{"formula": "t-phase (P42/nmc) Hf0.5Zr0.5O2 with La and Al dopants on 6.25% and 6.25% of the cation sites and compensating vacancies on 3.12% of the O sublattice", "case": "cell and ions relaxed to zero stress, single Hf14Zr14La2Al2O62 SQS cell", "xc": "r2SCAN meta-GGA", "remark": "the same calculation in r2SCAN+rVV10 missed its lab check; the polar phase is strongly distorted; the tetragonal cell is distorted, and is tetragonal only on average", "total energy relative to the ferroelectric orthorhombic phase (Pca21) [meV per formula unit]": -33.1}
{"formula": "monoclinic (P21/c) ZrO2 with Al on 18.8% of the cation sites and compensating vacancies on 4.69% of the O sites", "case": "stress-free, one quasi-random Zr26Al6O61 cell", "xc": "r2SCAN meta-GGA", "remark": "not checked against measurements; the polar phase is strongly distorted", "total energy relative to the ferroelectric orthorhombic phase (Pca21) [meV per formula unit]": -76.8}
{"formula": "nonpolar orthorhombic Pbcn HfO2 co-doped with 6.25 cat.% Y and 3.12 cat.% Ti and charge-compensated by vacancies on 1.56% of the oxygen sites", "case": "cell and ions relaxed to zero stress, single Hf29Y2TiO63 SQS cell", "xc": "r2SCAN+rVV10", "remark": "not checked against measurements", "total energy relative to the ferroelectric orthorhombic phase (Pca21) [meV per formula unit]": 83.4}
{"formula": "tetragonal (P42/nmc) ZrO2 with Y on 12.5% of the cation sites and compensating vacancies on 3.12% of the O sites, with the dopants filling adjacent cation planes in turn, normal to the polar phase's a axis", "case": "σ = 0, Zr28Y4O62 supercell", "xc": "DFT-LDA", "remark": "the same calculation in r2SCAN+rVV10 missed its lab check; the polar phase is strongly distorted", "total energy relative to the ferroelectric orthorhombic phase (Pca21) [meV per formula unit]": -51.5}
{"formula": "lanthanum- and tantalum-codoped HfO2, space group Pbcn (No. 60), cation-site fractions 12.5% La and 12.5% Ta", "case": "cell and ions relaxed to zero stress, single Hf24La4Ta4O64 SQS cell", "xc": "r2SCAN+rVV10", "remark": "not checked against measurements; the polar phase is strongly distorted", "total energy relative to the ferroelectric orthorhombic phase (Pca21) [meV per formula unit]": 2.7}
{"formula": "(Y, Sc)-codoped ZrO2 in the antipolar Pbca structure (6.25% and 6.25% cation substitution, respectively, with compensating vacancies at 3.12% of O sites)", "case": "cell and ions relaxed to zero stress, single Zr28Y2Sc2O62 SQS cell", "xc": "r2SCAN+rVV10", "remark": "not checked against measurements; a more distorted form of the stress-free polar phase is lower", "total energy relative to the ferroelectric orthorhombic phase (Pca21) [meV per formula unit]": -6.9}
{"formula": "antipolar Pbca-Hf0.5Zr0.5O2 with 3.12% of the host cations replaced by zinc and 1.56% of the oxygen sites left vacant to compensate", "case": "cell and ions relaxed to zero stress, single Zr16Hf15ZnO63 SQS cell", "xc": "r2SCAN meta-GGA", "remark": "not checked against measurements", "total energy relative to the ferroelectric orthorhombic phase (Pca21) [meV per formula unit]": -8.4}
{"formula": "Te-doped orthorhombic Pbcn Hf0.5Zr0.5O2 with 6.25% of cation sites doped", "case": "cell and ions relaxed to zero stress, single Hf15Zr15Te2O64 SQS cell", "xc": "r2SCAN meta-GGA", "remark": "not checked against measurements", "total energy relative to the ferroelectric orthorhombic phase (Pca21) [meV per formula unit]": 56.4}
{"formula": "tetragonal (P42/nmc) HfO2 with Y on 3.12% of the cation sites, Sc on 3.12% of the cation sites and compensating vacancies on 1.56% of the O sites", "case": "stress-free, one quasi-random Hf30YScO63 cell", "xc": "r2SCAN+rVV10", "remark": "this method missed its lab check; the tetragonal cell is distorted, and is tetragonal only on average", "total energy relative to the ferroelectric orthorhombic phase (Pca21) [meV per formula unit]": 40.3}
{"formula": "antipolar Pbca-HfO2 with 3.12% of the host cations replaced by beryllium and 1.56% of the oxygen sites left vacant to compensate", "case": "cell and ions relaxed to zero stress, single Hf31BeO63 SQS cell", "xc": "DFT-LDA", "remark": "not checked against measurements", "total energy relative to the ferroelectric orthorhombic phase (Pca21) [meV per formula unit]": -13.1}
{"formula": "Sc-doped monoclinic Hf0.5Zr0.5O2 (P21/c) with 6.25% of cation sites doped, charge-compensating O vacancies on 1.56% of O sites and uncompensated O vacancies on a further 3.12%", "case": "cell and ions relaxed to zero stress, single Hf15Zr15Sc2O61 SQS cell", "xc": "DFT-LDA", "remark": "not checked against measurements", "total energy relative to the ferroelectric orthorhombic phase (Pca21) [meV per formula unit]": -30.1}
{"formula": "monoclinic (P21/c) ZrO2 with Y on 6.25% of the cation sites, Gd on 6.25% of the cation sites and compensating vacancies on 3.12% of the O sites", "case": "stress-free, one quasi-random Zr28Y2Gd2O62 cell", "xc": "HSE06 on r2SCAN+rVV10 geometries", "remark": "not checked against measurements; a more distorted form of the stress-free polar phase is lower", "total energy relative to the ferroelectric orthorhombic phase (Pca21) [meV per formula unit]": -52.0}